Simulation summary

| compound | system | functional | remark | Hf-177 isotropic HFCC [MHz] | ¹⁷⁷Hf anisotropic hyperfine parameter b (A∥ = a + 2b) [MHz] |
|---|---|---|---|---|---|
| m-HfO2 | Nb–vacancy complex (Nb_{Hf}–V_{O}), charge -2, spin 1/2, on the O site with 4 Hf at a mean 2.20 Å, about C1 symmetry, nucleus: Hf with 7 O at 2.04 to 2.28 Å, 3.45 Å from the atom with the most spin | PBEsol on HSE06 geometries | hardly checked against measurements for such a metal; the isotropic part lacks core polarization | 17.1 | 0.46 |